Within PBEsol (partly with r2SCAN force constants) + T-matrix, Si-site Sr in 3C-silicon carbide (q = +2, 2 unpaired spins) (remark: not checked against measurements; the defect's scattering is probably a little low; a charged defect's resonance can depend on the cell's size; leaves out scattering by the defect's spin or reorientation; from a small supercell, whose images affect the defect strongly) is found to have a lowest-lying phonon scattering resonance frequency, phase-shift derived, sharp or broad of 1.8 THz. Within r2SCAN + T-matrix, Ga-site Li in monoclinic gallium oxide (tetrahedral gallium position, defect charge -2) (remark: not checked against measurements; the defect's scattering is probably a little low; a charged defect's resonance can depend on the cell's size; the change in the bonds probably reaches beyond the atoms calculated) is found to have a lowest-lying phonon scattering resonance frequency, phase-shift derived, sharp or broad of 5.8 THz. Within PBEsol (partly with r2SCAN force constants) + T-matrix, Ga-site Pt in indium gallium zinc oxide (space group R3m) (chemically ordered cell, net defect charge -1, Pt relaxes away from the substitutional site) (remark: not checked against measurements; the defect's scattering is probably a little low; a charged defect's resonance can depend on the cell's size; the real, disordered material conducts heat much less well) is found to have a lowest-lying phonon scattering resonance frequency, phase-shift derived, sharp or broad of 2.1 THz. Within PBEsol (partly with r2SCAN force constants) + T-matrix, Ga-site Ca in wurtzite gallium nitride (space group P63mc) (charge state -1) (remark: not checked against measurements; the defect's scattering is probably a little low; a charged defect's resonance can depend on the cell's size) is found to have a lowest-lying phonon scattering resonance frequency, phase-shift derived, sharp or broad of 3.8 THz. A C interstitial defect in zinc-blende gallium arsenide (neutral charge state, spin magnetic moment 2 μB) was studied in HSE06 (partly with r2SCAN force constants) + T-matrix (remark: not checked against measurements; leaves out scattering by the defect's spin or reorientation; from a small supercell, whose images affect the defect strongly; rough, as an atom is too loosely held to be harmonic), where its lowest-lying phonon scattering resonance frequency, phase-shift derived, sharp or broad equals 0.70 THz. Co on Si's site in diamond cubic Si (space group Fd-3m) (neutral, 1 unpaired electron) was studied in r2SCAN + T-matrix (remark: not checked against measurements; leaves out scattering by the defect's spin or reorientation; rough, as its electronic state depends on the k-points), where its lowest-lying phonon scattering resonance frequency, phase-shift derived, sharp or broad equals 1.7 THz. B-site La in c-boron nitride (charge state +2) was studied in r2SCAN + T-matrix (remark: not checked against measurements; the defect's scattering is probably a little low; a charged defect's resonance can depend on the cell's size), where its lowest-lying phonon scattering resonance frequency, phase-shift derived, sharp or broad equals 4.7 THz. Within PBEsol (partly with r2SCAN force constants) + T-matrix, a Mg interstitial defect in carbon (space group Fd-3m) (zero net charge) (remark: not checked against measurements; from a small supercell, whose images affect the defect strongly) is found to have a lowest-lying phonon scattering resonance frequency, phase-shift derived, sharp or broad of 7.7 THz. O-site P in c-indium oxide (+3 charge state, P relaxes to an interstitial-like position next to the vacated site) was studied in PBEsol (partly with r2SCAN force constants) + T-matrix (remark: not checked against measurements; the defect's scattering is probably a little low; a charged defect's resonance can depend on the cell's size), where its lowest-lying phonon scattering resonance frequency, phase-shift derived, sharp or broad equals 1.5 THz.